Calculated properties

crystal & space group & system & functional & remark & result & experimental value \\
\hline
NdS2Tl & R-3m, No. 166 & - & r2SCAN+rVV10 & 4f levels left out & computed direct band gap 2.50 eV; computed fundamental gap including spin–orbit effects 1.73 eV; computed minimum direct band gap with spin-orbit coupling 2.48 eV & - \\
FeCr2O4 & I41/amd & - & r2SCAN+U and HSE06 & - & ε∞ 4.87; ionic contribution to the dielectric constant 10.2; optical refractive index 2.21; optical birefringence 0.145; normal-incidence reflectance below the band gap 0.142; electronic part of the polarisability (αel) 9.96 Å³ per formula unit & FeCr2O4 (chromite, Fd-3m): refractive index = 2.16 (at 589 nm, cubic) \\
AgIn2PSe2 & I-4m2 & at 300 K & r2SCAN+rVV10 & - & κL along a 1.6 W/(m·K); κph ∥ b 1.6 W/(m·K); κph ∥ c 0.56 W/(m·K) & - \\
FeSSb & P21/c, No. 14 & - & r²SCAN & - & rms displacement u_rms of Fe along [100] at T = 298 K 0.055 Å; rms displacement of Fe along the b axis at 298 K 0.055 Å; u_rms of Fe along c at 298 K 0.055 Å; rms displacement u_rms of Sb along [100] at T = 298 K 0.061 Å; rms displacement of Sb along the b axis at 298 K 0.060 Å; u_rms of Sb along c at 298 K 0.061 Å & - \\